Calculated properties

## Ba2 O2 S2 Si1 (P2₁/m), (010) surface plane, 12.1 Å film
HSE06 results
electron affinity: 1.56 eV

## L-Mg₂NF, (001) surface plane, 7.5 Å film
WC results
electron affinity: 2.21 eV

## ZrSnS4, sheet
HSE06 results
electron affinity: 6.11 eV

## Mo1 O3 Y1 (Pnma), (100) surface plane, 8.8 Å film
HSE06 results
remark: not the ground state
electron affinity: 2.61 eV

## H4 K2 Pt1 (P4₂/mnm), (100) surface plane, 13.9 Å film
MS2 results
electron affinity: 1.57 eV

## La2CrO6 (C2/c), (001) surface, 8.0 Å film
HISS+SOC results
electron affinity: 2.39 eV

## ordered Mg₀.₈Zn₀.₂Se (R3m), (112̄0) surface plane, 6.2 Å film
HLE17 results
electron affinity: 3.84 eV

## Pt1 S5 Se1 Sn2 (Cm), free-standing 2D crystal, 1 layer
rVV10 results
remark: doubtful
electron affinity: 4.96 eV

## Ag1 I3 Pb1 (Cmc2₁), free-standing 2D crystal, 2 layers
rev-vdW-DF2 results
electron affinity: 4.03 eV

## rutile MgF₂, (100) surface plane, 13.9 Å film
LDA results
electron affinity: 3.00 eV

## Br3 Cs1 Cu1 (I4/mmm), (100) surface plane, 3.7 Å film
r²SCAN results
electron affinity: 5.78 eV

## O1 Pb1 (Pnma), free-standing 2D crystal, 1 layer
r²SCAN+rVV10 results
electron affinity: 2.21 eV

## Sb6 Se1 Te8 (C2/m), free-standing 2D crystal, 1 layer
rVV10 results
electron affinity: 4.59 eV

## ScSbSeTe2 (C2/m), sheet, 2 layers
LDA results
electron affinity: 4.41 eV

## Bi2 Br1 Cl1 O2, free-standing 2D crystal, under -2% of biaxial strain in its plane
PBEsol results
remark: doubtful
electron affinity: 4.49 eV

## S1 Te1 W1, neutral Te_W (12-fold site) in a sheet, 36-atom cell
r²SCAN results
electron affinity: 4.58 eV

## O4 Si1 Sr2 (Fddd), (001) surface plane, 6.4 Å film
r²SCAN results
electron affinity: 2.03 eV

## ScSb5Se6Te3 (Cm), sheet, 1 layer
HISS results
remark: doubtful
electron affinity: 3.70 eV

## Au1 Ba2 N1 (R3m), (112̄0) surface plane, 4.0 Å film
HSE06 results
electron affinity: 1.49 eV

## Sn5S2Se8 (C2/m), sheet, 2 layers
PBEsol+D3 results
electron affinity: 5.25 eV

## ordered CdSe₀.₅Te₀.₅ (Pmn2₁), (100) surface plane, 4.5 Å film
r²SCAN results
electron affinity: 3.48 eV

## ordered Sc₀.₄In₀.₆N (R3m), (112̄0) surface plane, 5.2 Å film
LDA results
electron affinity: 4.11 eV

## La1 O2 (Amm2), (010) surface plane, 7.4 Å film
r²SCAN results
electron affinity: 1.90 eV

## Ca2 O4 Zr1 (Pbam), (100) surface plane, 11.4 Å film
HISS results
electron affinity: 2.81 eV